ZnSnO2 in P4mm
functional: r²SCAN
electron band mass: 0.52 m_0

Sc2Mg3N4 in C2/c, #15
functional: revTPSS
electron band mass: 0.32 m_0

ZrCl4 (zirconium chloride) in P2/c, #13, +2.4% [001]/[010] shear strain
functional: PBE+D3(BJ)
remark: doubtful
electron band mass: 3.06 m_0

Mg2Pb3S4Se in Imm2, +1% biaxial strain in the (001) plane
functional: GGA-PBEsol
electron band mass: 0.25 m_0

Al3Ga3In2N8 in Cm, #8
functional: GGA-PBEsol
electron band mass: 0.17 m_0

Hf2PbBaO6 in Cm, #8
functional: r²SCAN
electron band mass: 0.92 m_0

In2SeS, atomically thin sheet, +4% in-plane uniaxial strain perpendicular to the shortest lattice vector
functional: GGA-PBEsol
electron band mass: 0.20 m_0

Sn4ZnCdO10 in Amm2, #38
functional: revTPSS
electron band mass: 0.20 m_0